* tetragonal ZrSnF8 in P42/m: DFT-r2SCAN (remark: the crystal is unstable) energy to give off F2 4.63 eV per molecule